N diffusing along a symmetric Σ5 (210)[001] tilt boundary in BCC molybdenum; r2SCAN meta-GGA (remark: this method missed its lab check; may depend on the cell's width); interstitial N migration energy along [001] 0.95 eV
gaseous SeO2(OH), name: hydroxodioxoselenium; binary-encounter-Bethe (BEB) theory on G0W0 levels//ωB97X-D3(BJ) (remark: not checked against measurements); σ_ion (total, electron impact, 12 eV) 0.0268 Å²; σ_ion (total, electron impact, 15 eV) 0.589 Å²; σ_ion (total, electron impact, 20 eV) 2.14 Å²; σ_ion (total, electron impact, 30 eV) 4.69 Å²; σ_ion (total, electron impact, 50 eV) 7.23 Å²; σ_ion (total, electron impact, 70 eV) 8.07 Å²